We ran MACE-MPA-0 (machine-learned potential) on Ru3NiSr2Ge4 (C222, No. 21) and found that its mean atomic volume is 19.7 Å³ per atom.
When Al4Ga3InN2P6 (Cm, No. 8) is calculated with GGA-PBEsol, the mean atomic volume is 18.7 Å³ per atom.
We ran rigid-ion Morse (force field) on ordered Ge0.5Sn0.5O2 (P2_1/c, No. 14) and found that its mean atomic volume is 10.6 Å³ per atom.
We ran HSE12s on CaMgAg4Au (I-4m2) and found that its mean atomic volume is 20.3 Å³ per atom.